DFT results

Q: What does PBEsol ΔSCF on r2SCAN+rVV10 geometries give for an N atom (bonded to 2 C and Hf; accepting an H bond from O; one of 3 alike) of intact adsorbed Hf(NMe2)4 on MgO(111) (hydroxylated, bridging OH: 13.1 nm⁻²) (at a coverage of 1.09/nm²) (remark: its lab check passed, but had no case like this)?
A: The N 1s BE (vs. E_vac of the adsorbate-free surface, one-point calibration to experiment) is 401.29 eV.

Task: estimate the PBEsol ΔSCF on r2SCAN+rVV10 geometries result for an N atom (in C10H24N3O3W; bonded to 2 C and W) of the adsorbed product of the step O-W(NtBu)2(NMe2)* + O3 → O-W(NtBu)2(NMeCH2-OOOH)* (earlier: W(NtBu)2(NMe2)2 binds at O-H and loses NMe2 as HNMe2) on SiO2(101) (α-cristobalite, single SiOH: 4.9 nm⁻²) (at a coverage of 0.61/nm²) (remark: its lab check passed, but had no case like this; the product may have lower forms).
Answer: N 1s BE (vs. E_vac of the adsorbate-free surface, one-point calibration to experiment) 404.32 eV

Task: estimate the r2SCAN ΔSCF on r2SCAN+rVV10 geometries result for an N atom (bonded to 2 C and Zr; accepting an H bond from N; one of 4 alike) of intact adsorbed Zr(NMe2)4 on NH2- and H-passivated Si(100)-2×1 (one of each per dimer, NH2 lining one side of the row and H the other) (at a coverage of 0.85/nm²) (remark: its lab check passed, but had no case like this).
Answer: N 1s BE (vs. E_vac of the adsorbate-free surface, one-point calibration to experiment) 401.56 eV

Q: What does PBEsol ΔSCF on HSE06 geometries give for an added N atom (bonded to 2 H at 1.01 Å and 1 C at 1.47 Å; 0.7 Å into the amorphous SiO2 from the interface at the C face (000-1) of 4H-SiC) at a C dangling bond (backed by three Si) with added NH2 (charge 0; 0.6 Å into the amorphous SiO2 from the interface at the C face (000-1) of 4H-SiC) in a stack of SiO2/4H-SiC structure with polar interfaces (remark: atoms' shifts narrowly missed their lab check; one small model of the interface)?
A: The N 1s XPS peak position in binding energy (4H-SiC VBM at zero, calibrated to one measured peak) is 397.26 eV.

Task: estimate the r2SCAN ΔSCF on r2SCAN+rVV10 geometries result for a surface N atom (bonded to 3 Al, and to Ga of the adsorbate; 0.1 Å above the adsorbate-free surface's top heavy atom; one of 2 alike) beside reacted GaEt3 (split into C4H10Ga (on Al and N) and C2H5 (on Al)) on clean AlN(10-10) (at a coverage of 1.08/nm²) (remark: its lab check passed, but had no case like this; other products may be lower).
Answer: N 1s BE (vs. E_vac of the adsorbate-free surface, one-point calibration to experiment) 401.31 eV, N 1s binding energy shift relative to the substrate peak 0.20 eV, ΔBE_initial(N 1s) vs. substrate peak 0.26 eV and N 1s XPS shift due to final-state effects, measured from the substrate's own peak -0.06 eV

Task: estimate the PBEsol ΔSCF on r2SCAN+rVV10 geometries result for an N atom (bonded to 3 F, and to Co of the surface) of intact adsorbed NF3 on bare Co(0001) (coverage 1.19 per nm²) (remark: its lab check passed, but had no case like this; at best metastable, as a reacted form is lower).
Answer: N 1s binding energy (referenced to the Fermi level, calibrated to one measured line) 404.64 eV

Task: estimate the HSE06 ΔSCF result for an added N atom (bonded to 1 O at 1.50 Å, 1 Si at 1.74 Å and 1 In at 2.12 Å; 1.6 Å into the amorphous SiO2 from the interface) at an O vacancy with added N (charge +1; 1.6 Å into the amorphous SiO2 from the interface) in a stack of amorphous SiO2 on amorphous InGaZnO4 (model 2) (remark: atoms' shifts narrowly missed their lab check; one small model of the interface).
Answer: N 1s peak position (binding energy, amorphous InGaZnO4 VBM at zero, calibrated to one experimental peak) 397.02 eV

Task: estimate the HSE06 ΔSCF on r2SCAN+rVV10 geometries result for an N atom (in C8H24N4Ta; bonded to 2 C and Ta, and to Hf of the surface; one of 2 alike) of the adsorbed product of the step O-H* + Ta(NMe2)5 → O-Ta(NMe2)4* + HNMe2 on monoclinic HfO2(001) hydroxylated to 7.6 bridged OH groups/nm² (at a coverage of 0.95/nm²) (remark: its lab check passed, but had no case like this; the product may have lower forms).
Answer: N 1s BE (vs. E_vac of the adsorbate-free surface, one-point calibration to experiment) 402.90 eV